Calculated properties

In vacancy decorated with 2 H atoms near the amorphous HfO₂/amorphous In₂O₃ interface, 3.0 Å into the a-In₂O₃ from interface 1 / HISS (remark: one site in one model; includes a wider rearrangement of the stack; not checked against measurements) / −ΔE for the capture of 2 free H atoms, E_F at the CBM of a-In₂O₃ 7.73 eV
near-interface O vacancy complexed with 2 H atoms at SiO₂/GaN(11̄00), 0.7 Å into the a-SiO₂ from interface 1 / r2SCAN (remark: one site in one model; not checked against measurements) / energy required to remove 2 H as free atoms, with the charge staying at +1 4.92 eV / energy required to remove 2 H as free atoms, with the charge staying at 0 4.29 eV / dissociation energy into 2 free H atoms, Fermi level at the CBM of GaN 4.29 eV
V_Si–2H near the a-SiO₂/a-InGaZnO₄ interface, 1.8 Å into the a-SiO₂ from interface 1 / HISS (remark: one site in one model; includes a wider rearrangement of the stack; an unsure charge correction; not checked against measurements) / energy required to remove 2 H as free atoms, with the charge staying at -2 9.15 eV / −ΔE for the capture of 2 free H atoms, E_F at the CBM of a-InGaZnO₄ 7.87 eV
an O vacancy with added 2 H near the interface of amorphous Al2O3 on amorphous SiO2, 1.7 Å into the amorphous SiO2 from interface 1 / r2SCAN (remark: one site in one model; not checked against measurements) / energy required to remove 2 H as free atoms, with the charge staying at +2 6.02 eV / energy required to remove 2 H as free atoms, with the charge staying at +1 3.61 eV / energy required to remove 2 H as free atoms, with the charge staying at 0 4.04 eV / energy required to remove 2 H as free atoms, with E_F at the mid-gap of amorphous Al₂O₃ 5.24 eV / −ΔE for the capture of 2 free H atoms, E_F at the CBM of a-Al₂O₃ 4.04 eV